Simulation summary

Crystal	Case	Method	Remark	Energy change from the isolated neutral dangling bond and gaseous H2S to the initial state [eV]	Final-state energy relative to the isolated neutral dangling bond and gas-phase H2S [eV]
a Si dangling bond (backed by two Ge and one O) near the interface of HfO2/SiO2 on Si0.75Ge0.25(001) strained to Si	0.4 Å into the Si0.75Ge0.25 from interface 4, the lower (001) face of Si0.75Ge0.25 against SiO2, total charge 0, reaction: among the atoms of Si• + H2S, a step that breaks Hf-S and forms Si-S and Hf-H	LC-ωPBE	one path at one site in one model; not checked against measurements	-0.38	0.22